Computed values

Task: estimate the PBE result for tetragonal Sr₂ZrPbO₆ (P4mm) (remark: doubtful).
Answer: orientationally averaged effective hole mass (harmonic average) 1.758 m₀

Q: What does WC give for orthorhombic ScPb₂NbO₆ (Amm2) (ε_biax = -0.5% in the (001) plane)?
A: The orientationally averaged effective hole mass (harmonic average) is 0.586 m₀.

Task: estimate the PBE result for monoclinic BaPbZr₂O₆ (Cm) (remark: doubtful).
Answer: orientationally averaged effective hole mass (harmonic average) 1.562 m₀

Q: What does PBE give for In2Ga5AlN8 (P3m1) (+1.6% biaxial strain in the (0001) plane, other dimensions held)?
A: The orientationally averaged effective hole mass (harmonic average) is 0.497 m₀, the E(ε) − E(0) is 7.182 meV/atom and the average in-plane stress (σ_xx + σ_yy)/2 (tensile > 0) is 5.607 GPa.